{"compound": "Ni3Pd2Co2", "space_group": "Imm2", "method": "EAM (force field)", "lowest optical phonon at the zone centre (negative if imaginary) [cm⁻¹]": 58.70}
{"compound": "CBr3F3Si", "space_group": "C2/m", "system": "at the lattice parameters of CCl3F3Si", "method": "HSE06+D3", "mean distance to the nearest neighbour [Å]": 1.729, "mean distance from the Br site to its first shell of neighbours [Å]": 2.169}